First-principles data

At the PET-OMAD-S (machine-learned potential) level, GaAl4PAs4 (Cm) (remark: without LO-TO splitting) shows a highest phonon wavenumber at q = 0 (without LO–TO splitting) of 410 cm-1. Experimentally, Mg2SiO4 (olivine) has a refractive index of 1.651 (at 589 nm, mean index). According to HSE06+BSE, magnesium orthosilicate (Mg2SiO4) (P-3m1) has an exciton binding energy (lowest direct state) of 0.769 eV and an index of refraction n at a wavelength of 589 nm accounting for electron-hole attraction of 1.724.